DFT results

compound & symmetry & case & theory & remark & result \\
\hline
Ag2InSn & Cmmm & - & PET-MAD-S 1.6 (machine-learned potential) & without LO-TO splitting & highest-frequency Γ mode without LO–TO splitting 146 1/cm \\
W₂Ti & Cmmm, No. 65 & +0.75% biaxial strain in the (001) plane & EAM (force field) & - & cell volume per atom 17 A^3/atom \\
SnSi₂Ge₃ & I-4m2, No. 119 & +0.75% biaxial strain in the (001) plane & PET-OMat-S (machine-learned potential) & - & elastic strain energy 0.862 meV atom⁻¹; direction-averaged in-plane stress σip (positive for tension) 0.742 GPa \\
Ti₂P₄Te & P-6m2, No. 187 & - & PBEsol & - & calculated E_gap 0.0 eV \\
A15 AuZr₃ & - & - & optB88-vdW & - & near-Fermi-level density of states (DOS, window half-width ≈ 0.2 eV) 1.128 states/eV per atom \\
SnIn₃ & C2/m, No. 12 & - & r2SCAN & without LO-TO splitting & highest-frequency Γ mode without LO–TO splitting 103 1/cm \\
Al₂InSb₃ & P3m1, No. 156 & +1% uniaxial strain along [1-100] & PBE & without LO-TO splitting & highest-frequency Γ mode without LO–TO splitting 307 1/cm \\
BaSrTi2O6 & P4/mmm & +2.4% uniaxial strain along [100], other dimensions held & PBEsol & doubtful & mh* (harmonic average over directions) 1.133 m0 \\